Simulation summary

Compound & Case & Method & Remark & d$_{min}$(C_ads-Ti_surf) [Å] \\
\hline
C$_2$H$_4$ on bare TiN(111) (Ti termination) & coverage 1.08 per nm², intact & RPBE & the slab's magnetism is unchecked; at best metastable, as a reacted form is lower in r2SCAN+rVV10 & 2.18 \\